Calculated properties

Q: What does PBE give for Ni9Zn7Sb8 in Fm-3m?
A: The calculated gap between filled and empty bands at the mesh's k-points, which can be wider than the band gap (0 if under 0.1 eV) is 0.00 eV.

Task: estimate the PBE+U result for RbAgMnO3 in Pna2_1, no. 33.
Answer: calculated gap between filled and empty bands at the mesh's k-points, which can be wider than the band gap (0 if under 0.1 eV) 0.29 eV

Q: What does r2SCAN give for LiVAs2O7 in P2_1, no. 4?
A: The calculated gap between filled and empty bands at the mesh's k-points, which can be wider than the band gap (0 if under 0.1 eV) is 1.04 eV.

Q: What does PBE+U give for Sr5V2BiO10 in Cm, no. 8?
A: The calculated gap between filled and empty bands at the mesh's k-points, which can be wider than the band gap (0 if under 0.1 eV) is 0.84 eV.

Q: What does PBE+U give for GdNbV4 in P-3m1?
A: The calculated gap between filled and empty bands at the mesh's k-points, which can be wider than the band gap (0 if under 0.1 eV) is 0.00 eV.

Task: estimate the r2SCAN result for LiYCrO4 in P2_1/c, no. 14.
Answer: calculated gap between filled and empty bands at the mesh's k-points, which can be wider than the band gap (0 if under 0.1 eV) 1.45 eV

Task: estimate the PBE+U result for MgEu2Ru2 in P4/mbm.
Answer: calculated gap between filled and empty bands at the mesh's k-points, which can be wider than the band gap (0 if under 0.1 eV) 0.00 eV

Task: estimate the PBE+U result for GdAgAl in P2_1/m, no. 11.
Answer: calculated gap between filled and empty bands at the mesh's k-points, which can be wider than the band gap (0 if under 0.1 eV) 0.00 eV

Task: estimate the r2SCAN result for SbVO3F in P2_1/c, no. 14.
Answer: calculated gap between filled and empty bands at the mesh's k-points, which can be wider than the band gap (0 if under 0.1 eV) 1.34 eV

Task: estimate the PBE result for YNiP in P6_3/mmc, no. 194.
Answer: calculated gap between filled and empty bands at the mesh's k-points, which can be wider than the band gap (0 if under 0.1 eV) 0.00 eV

Task: estimate the PBE+U result for Na3Tl3FeO4 in P6_3mc, no. 186.
Answer: calculated gap between filled and empty bands at the mesh's k-points, which can be wider than the band gap (0 if under 0.1 eV) 0.00 eV

Task: estimate the r2SCAN result for corundum-type Co4Nb2O9.
Answer: calculated gap between filled and empty bands at the mesh's k-points, which can be wider than the band gap (0 if under 0.1 eV) 1.20 eV

Q: What does r2SCAN give for Cs6TiCrO7 in Pc, no. 7?
A: The calculated gap between filled and empty bands at the mesh's k-points, which can be wider than the band gap (0 if under 0.1 eV) is 1.78 eV.

Q: What does r2SCAN give for Ba2Co2CrF12 in P-1, no. 2?
A: The calculated gap between filled and empty bands at the mesh's k-points, which can be wider than the band gap (0 if under 0.1 eV) is 0.00 eV.

Q: What does r2SCAN give for Ba4Fe2O7 in P2_1/c, no. 14?
A: The calculated gap between filled and empty bands at the mesh's k-points, which can be wider than the band gap (0 if under 0.1 eV) is 1.88 eV.

Task: estimate the r2SCAN result for InCr3Ga2O9 in Cmcm, no. 63.
Answer: calculated gap between filled and empty bands at the mesh's k-points, which can be wider than the band gap (0 if under 0.1 eV) 0.00 eV

Q: What does PBE+U give for Li4AgFeO4 in Aea2, no. 41?
A: The calculated gap between filled and empty bands at the mesh's k-points, which can be wider than the band gap (0 if under 0.1 eV) is 2.07 eV.

Task: estimate the r2SCAN result for Ba2CrV2O9 in P2_1, no. 4.
Answer: calculated gap between filled and empty bands at the mesh's k-points, which can be wider than the band gap (0 if under 0.1 eV) 0.31 eV

Q: What does PBE+U give for Zn2Fe2Nb2O9 in Cc, no. 9?
A: The calculated gap between filled and empty bands at the mesh's k-points, which can be wider than the band gap (0 if under 0.1 eV) is 1.99 eV.

Task: estimate the r2SCAN result for TlMnSnF7 in Cmcm.
Answer: calculated gap between filled and empty bands at the mesh's k-points, which can be wider than the band gap (0 if under 0.1 eV) 2.82 eV

Q: What does PBE+U give for Mn3Ta2O8 in C2/c, no. 15?
A: The calculated gap between filled and empty bands at the mesh's k-points, which can be wider than the band gap (0 if under 0.1 eV) is 3.39 eV.

Task: estimate the PBE+U result for Cs5Mn2FeO6 in I-42d, no. 122.
Answer: calculated gap between filled and empty bands at the mesh's k-points, which can be wider than the band gap (0 if under 0.1 eV) 1.10 eV

Q: What does r2SCAN give for YCr2SbO6 in C2/c?
A: The calculated gap between filled and empty bands at the mesh's k-points, which can be wider than the band gap (0 if under 0.1 eV) is 1.23 eV.

Task: estimate the r2SCAN result for PtFe2O4 in Imma, no. 74.
Answer: calculated gap between filled and empty bands at the mesh's k-points, which can be wider than the band gap (0 if under 0.1 eV) 0.00 eV

Q: What does PBE give for YFe2Co2Ge2 in Pnnm, no. 58?
A: The calculated gap between filled and empty bands at the mesh's k-points, which can be wider than the band gap (0 if under 0.1 eV) is 0.00 eV.

Q: What does PBE+U give for Ca2CoCrO5 in Cc, no. 9?
A: The calculated gap between filled and empty bands at the mesh's k-points, which can be wider than the band gap (0 if under 0.1 eV) is 1.23 eV.

Q: What does r2SCAN give for orthorhombic holmium orthochromite (remark: 4f levels left out)?
A: The calculated gap between filled and empty bands at the mesh's k-points, which can be wider than the band gap (0 if under 0.1 eV) is 2.44 eV.

Q: What does r2SCAN give for Fe3PbSeO8 in Fdd2, no. 43?
A: The calculated gap between filled and empty bands at the mesh's k-points, which can be wider than the band gap (0 if under 0.1 eV) is 0.00 eV.

Q: What does r2SCAN give for VFe4ZnO8 in Imm2?
A: The calculated gap between filled and empty bands at the mesh's k-points, which can be wider than the band gap (0 if under 0.1 eV) is 0.00 eV.

Task: estimate the PBE result for Cs2NiSb2 in Cmcm.
Answer: calculated gap between filled and empty bands at the mesh's k-points, which can be wider than the band gap (0 if under 0.1 eV) 0.41 eV

Q: What does r2SCAN give for Sr2FeSb2O8 in C2/m, no. 12?
A: The calculated gap between filled and empty bands at the mesh's k-points, which can be wider than the band gap (0 if under 0.1 eV) is 0.93 eV.

Q: What does r2SCAN give for BaDyFe2O5 in Pmma, no. 51 (remark: 4f levels left out)?
A: The calculated gap between filled and empty bands at the mesh's k-points, which can be wider than the band gap (0 if under 0.1 eV) is 0.53 eV.